Computed values

molysite (FeCl$_3$) (R-3, no. 148) was studied in r2SCAN+rVV10, where its frozen-geometry energy gain of ferromagnetic over antiparallel order equals -8.3 meV per magnetic atom, its change in E$_{AFM}$ − E$_{FM}$ per 1% volume expansion equals 0.40 meV per magnetic atom, its relative volume excess of the ferromagnetic state over the antiparallel spin state equals 0.38 %, its local moment size ratio m$_{FM}$/m$_{AFM}$ equals 1.00, its fraction of the energy advantage of antiparallel over parallel spins lost on a 1% increase in volume equals 4.9 % and its energy difference E$_{FM}$ − E$_{AFM}$ at the same geometry equals 8 meV per magnetic atom. Within r²SCAN, TlCrCl$_3$ (C2/c, no. 15) is found to have a frozen-geometry energy gain of ferromagnetic over antiparallel order of -47.6 meV per magnetic atom, a change in E$_{AFM}$ − E$_{FM}$ per 1% volume expansion of 2.03 meV per magnetic atom, a relative volume excess of the ferromagnetic state over the antiparallel spin state of 1.33 %, a local moment size ratio m$_{FM}$/m$_{AFM}$ of 1.01, a fraction of the energy advantage of antiparallel over parallel spins lost on a 1% increase in volume of 4.3 % and an energy difference E$_{FM}$ − E$_{AFM}$ at the same geometry of 48 meV per magnetic atom. FeIr (Pm-3m, no. 221) was studied in r²SCAN, where its frozen-geometry energy gain of ferromagnetic over antiparallel order equals -145.2 meV per magnetic atom, its change in E$_{AFM}$ − E$_{FM}$ per 1% volume expansion equals 8.12 meV per magnetic atom, its relative volume excess of the ferromagnetic state over the antiparallel spin state equals 1.81 % and its local moment size ratio m$_{FM}$/m$_{AFM}$ equals 1.32. Within r²SCAN, ScCrN$_2$ (R-3m, no. 166) is found to have a frozen-geometry energy gain of ferromagnetic over antiparallel order of -154.7 meV per magnetic atom, a change in E$_{AFM}$ − E$_{FM}$ per 1% volume expansion of 6.13 meV per magnetic atom, a relative volume excess of the ferromagnetic state over the antiparallel spin state of 1.02 %, a local moment size ratio m$_{FM}$/m$_{AFM}$ of 1.04, a magnitude of the shift in the ferromagnetic stabilization energy relative to antiparallel order for a 1% larger cell volume of 6.13 meV per magnetic atom and a magnitude of the volume change needed to make the two magnetic orders degenerate of 22.4 %. zinc blende MnO was studied in r2SCAN+U, where its frozen-geometry energy gain of ferromagnetic over antiparallel order equals -196.9 meV per magnetic atom, its change in E$_{AFM}$ − E$_{FM}$ per 1% volume expansion equals 9.25 meV per magnetic atom and its local moment size ratio m$_{FM}$/m$_{AFM}$ equals 1.02.